{"formula": "freestanding (001)-oriented film of θ-phase Al2O3 (C2/m, 6 cation layers thick)", "case": "+2% biaxially strained bare slab, indexed to a 11.8 × 2.9 × 5.6 Å cell", "xc": "r2SCAN+rVV10", "remark": "not checked against measurements", "longitudinal in-plane stress along the cell's 2.96 Å side in an equally strained bulk crystal (tension taken as positive) [GPa]": 10.10, "yy component of the bulk stress tensor at equal strain (x along the 2.96 Å cell vector, z along the film normal, positive for tension) [GPa]": 6.97, "magnitude of σxy in the identically strained bulk (x along the 2.96 Å cell edge, y in-plane) [GPa]": 0.00, "in-plane surface stress τ in the direction of the 2.96 Å cell vector (positive in tension) [N/m]": -11.63, "surface stress in the in-plane direction orthogonal to the 2.96 Å edge of the surface cell (positive values tensile) [N/m]": 0.77, "magnitude of the surface shear stress along the 2.96 Å cell edge [N/m]": 0.01}